{"compound": "GaMgSrGe2", "space_group": "I-4m2", "method": "PET-MAD-S 1.6 (machine-learned potential)", "elastic stiffness constant C44 [GPa]": 15.43, "νH": 0.302, "longitudinal sound speed in the polycrystalline material [km/s]": 4.090, "S-wave velocity of the polycrystalline material [km/s]": 2.177, "ΘD (elastic) [K]": 256.9}